When a Cu interstitial defect ($\mathrm{Cu_{i}}$) in Bi$_{4}$SeS$_{5}$ (C2/m) is calculated with the study of a defect in HSE06 (with r²SCAN+rVV10's lattice and size correction), the defect's deepest level by HSE06, from the nearer band edge is 0.41 eV. When an Al interstitial defect ($\mathrm{Al_{i}}$) in Sc$_{2}$Te$_{3}$ (scandium(III) telluride) (Fddd) is calculated with the study of a defect in HSE06 (with r²SCAN+rVV10's lattice and size correction), the defect's deepest level by HSE06, from the nearer band edge is 0.29 eV. When Bi on Ca's site in CaGa2O4 (Pna21) is calculated with the study of a defect in HSE06 (with r²SCAN's lattice and size correction), the defect's deepest level by HSE06, from the nearer band edge is 0.40 eV. We ran the study of a defect in HSE06 (with r²SCAN's lattice and size correction) on a Cu interstitial defect ($\mathrm{Cu_{i}}$) in Ga$_{2}$MoO$_{6}$ (P4$_{2}$/mnm) and found that its defect's deepest level by HSE06, from the nearer band edge is 0.95 eV. We ran the study of a defect in HSE06 (with r²SCAN+rVV10's lattice and size correction) on a Zr-for-Al substitution ($\mathrm{Zr_{Al}}$) in Al$_{4}$SbAs$_{3}$ (P$\bar{4}$3m) and found that its defect's deepest level by HSE06, from the nearer band edge is 0.17 eV and its Zr's donor level below the conduction-band bottom, by HSE06 is 0.17 eV. We ran the study of a defect in HSE06 (with r²SCAN's lattice and size correction) on a Mo-on-Ca antisite ($\mathrm{Mo_{Ca}}$) in Ca$_{3}$MoO$_{6}$ (R$\bar{3}$) and found that its defect's deepest level by HSE06, from the nearer band edge is 1.85 eV. We ran a hydrogen-like model (on r²SCAN+rVV10's band mass) on a F-for-O substitution ($\mathrm{F_{O}}$) in ilmenite cadmium metastannate (remark: a hydrogen-like estimate) and found that its defect's deepest level by HSE06, from the nearer band edge is 0.02 eV and its dopant donor level below the conduction-band bottom, by HSE06 is 0.02 eV. We ran the study of a defect in HSE06 (with r²SCAN's lattice and size correction) on a H interstitial defect ($\mathrm{H_{i}}$) in TiSn$_{4}$O$_{10}$ (P$\bar{1}$) and found that its defect's deepest level by HSE06, from the nearer band edge is 0.52 eV, its interstitial hydrogen's donor level below the conduction-band bottom, by HSE06 is 0.52 eV and its formation energy of interstitial H⁺ at the valence-band top, from H2 gas, by HSE06 is -2.09 eV.